First-principles data

crystal & case & theory & remark & E$_{t}$ − E$_{v}$ (+2/+1), ZnO [eV] \\
\hline
N on O's site near the interface of amorphous Al2O3 on ZnO(11-20) & 2.3 Å into the ZnO from interface 1 & DFT-r2SCAN & one site in one model; a metastable level in HSE06; the same calculation in HSE06 missed its lab check & 0.62 \\